Simulation summary

Q: What does PBE give for Pt substituting for Ni in CoNiSi4 in P4/mmm (1 in 4)?
A: The lattice constant a is 3.833 Å, the lattice constant c is 5.473 Å, the mean distance from the doped site to its 8 nearest neighbours is 2.463 Å and the change in volume per atom is 3.193 %.